| compound | symmetry | case | theory | remark | result |
|---|---|---|---|---|---|
| W-Rh compound WRh | Pmma | (100) facet, film 11.0 angstroms in thickness | rev-vdW-DF2 | doubtful: it includes the strain energy of another functional's geometry | surface energy γ 2.91 J/m^2 |
| Y-Ta-Ir-Au compound Y$_7$TaIr$_6$Au$_2$ | I4mm | near configuration | r2SCAN+SOC | doubtful: it includes the strain energy of another functional's geometry | binding energy E$_b$ of the defect pair (negative for attraction) -0.705 eV |
| LaSmN2 | P4/mmm | - | HSE06 | doubtful: the run may have ended in a false, metastable or unconverged electronic or spin state | average volume per atom 17.5 Å³/atom |
| zinc antimonide ZnSb$_2$ | P2$_1$/c | (100) facet, film 9.8 angstroms in thickness | HSEsol+SOC | - | theoretical band-gap energy 1.13 eV |
| Sc$_4$BBr$_3$Cl$_2$ | P$\bar{1}$ | selenium substituting for bromine (site 1 of 2), 1 of 9 replaced | LDA | doubtful: it includes the strain energy of another functional's geometry | substitution energy E$_{sub}$ 0.79 eV |
| Zr-Zn compound Zr$_2$Zn$_3$ | P4/mbm | neutral zirconium self-interstitial, 30 atoms per supercell | r2SCAN | - | maximum host-atom displacement Δr$_{max}$ 0.888 Å |
| GaIn$_2$Ag$_3$Au$_3$Y$_3$ | Imm2 | - | PBEsol | - | formation energy -0.57 eV atom⁻¹ |
| Ti-W compound TiW$_8$ | I4/mmm | - | PET-OMAD-S (machine-learned potential) | - | average volume per atom 15.7 Å³/atom |
| Pd-Ni compound Pd$_5$Ni$_3$ | P4/mmm | cobalt substituting for nickel (site 2 of 2), with 8.33% cobalt | r2SCAN | - | unit-cell edge length a 2.720 Å; lattice parameter c 14.60 Å; average bond length at the dopant site (12 nearest neighbors) 2.646 Å; change in cell volume per atom 0.364 % |
| zinc iron selenide Zn$_{25}$Fe$_2$Se$_{27}$ | R3m | distant dopant pair | GAM | - | total magnetization of the cell 8 μ_B; highest spin magnetic moment among all atomic sites 3.351 μ_B |
| Ta-Nb-Mo compound TaNb$_2$Mo$_3$ | Amm2 | - | r2SCAN | - | unit-cell edge length a 4.588 Å; unit-cell edge length b 3.213 Å; lattice parameter c 13.58 Å; mass per unit volume 10.86 g/cm^3; mean nearest-neighbour distance 2.731 Å; minimum atomic pair distance r$_{min}$ 2.696 Å |
| MoTa$_3$S$_6$Se$_2$ | Imm2 | neutral tantalum vacancy defect (next to 4 S and 2 Se), 24 atoms per supercell | LDA | - | D(E) averaged from about 0.4 eV below to about 0.4 eV above E$_F$ 0.624 states/eV per atom |
| Hf-Zr-Sn compound HfZrSn | P4/nmm | (001) facet, film 7.9 angstroms in thickness | HSE03 | doubtful: it includes the strain energy of another functional's geometry | surface energy γ 1.13 J/m^2 |
| In3SeF7 | P3m1 | sheet, 2 layers | HISS | doubtful | E$_{vac}$ − E$_{VBM}$ 8.47 eV |
| calcium palladium arsenide CaPd$_6$As$_4$ | P$\bar{6}$m2 | neutral palladium vacancy defect (11-fold site), 33 atoms per supercell | HSE06 | - | D(E) averaged from about 0.4 eV below to about 0.4 eV above E$_F$ 0.390 states/eV per atom |
| Te$_5$S | P1 | - | rVV10 | doubtful: the cell and its end members may not have kept one structure | ΔH$_{mix}$ from the P3221 end members S and Te 18.06 meV atom⁻¹ |
| ordered Mg$_{0.25}$Hg$_{0.25}$Zn$_{0.5}$Te | P3m1 | neutral antisite zinc on the mercury sublattice, 32-atom supercell, referenced to the pure elements | PET-OMat-S+D3(BJ) (machine-learned potential) | - | defect formation enthalpy ΔH$_f$ -0.68 eV |
| Sr$_2$Li$_4$AsPH$_2$ | Amm2 | - | r2SCAN | - | theoretical band-gap energy 1.69 eV |
| Zn-Cd compound Zn$_{25}$Cd$_2$ | P1 | pair in the middle configuration | HSE06 | - | D(E) averaged from about 0.4 eV below to about 0.4 eV above E$_F$ 0.182 states/eV per atom |
| AsSe$_2$ | C2/m | antimony substituting for selenium (site 3 of 4), 1 of 24 replaced | HSE06+D3(BJ) | - | theoretical maximum bandgap in the neighbourhood of the Fermi energy 0.784 eV; theoretical HOMO-LUMO gap 0.000 eV |
| titanium nickel silicide TiNi$_5$Si | P4/mmm | - | vdW-DF-cx | - | D(E) averaged from about 0.4 eV below to about 0.4 eV above E$_F$ 0.405 states/eV per atom |
| Ag-Cu compound Ag$_3$Cu$_2$ | I4/mmm | (110) facet, film 5.9 angstroms in thickness | HSE06 | doubtful: it includes the strain energy of another functional's geometry | surface energy γ 0.98 J/m^2 |
| Mg-Zr-Pd-Ag compound MgZrPdAg | F$\bar{4}$3m | - | r2SCAN | - | formation energy -0.40 eV atom⁻¹ |
| yttrium manganese sulfide Y$_2$MnS$_4$ | Cmc2$_1$ | - | LC-ωPBE | not the ground state | theoretical maximum bandgap in the neighbourhood of the Fermi energy 6.254 eV; theoretical HOMO-LUMO gap 6.254 eV; highest spin magnetic moment among all atomic sites 4.566 μ_B |